Simulation summary

Zr5Pt3(0001) surface (P63/mcm, no. 193) by r2SCAN -> work function φ 3.59 eV
Th2Cu2Sn (Cmmm), (111) surface by r2SCAN -> work function φ 3.56 eV
La3Cu2Si3(010) surface (Cmcm, no. 63) by r2SCAN -> work function φ 2.87 eV
Ba2Au3Pb5(021) surface (Ibam, no. 72) by r2SCAN -> work function φ 3.50 eV
Cu2ZrTe3(100) surface (C2/m, no. 12) by r²SCAN+rVV10 -> work function φ 4.50 eV
Sc2In2S(0001) surface (R-3m, no. 166) by r2SCAN -> work function φ 3.99 eV
LaPdSn2(110) surface (Cmcm, no. 63) by r2SCAN -> work function φ 3.37 eV
Y3GeN2(201) surface (C2/m, no. 12) by r2SCAN -> work function φ 2.34 eV
La2GdO3(10-11) surface (P-3m1, no. 164) by r²SCAN+rVV10 -> work function φ 2.60 eV
MgTiGa2(111) surface (P4/mmm, no. 123) by r2SCAN -> work function φ 4.22 eV
Ti2Ge3Si(001) surface (Pmma, no. 51) by PBEsol -> work function φ 4.24 eV
rock-salt CrN (Fm-3m), (100) surface by r2SCAN -> work function φ 3.57 eV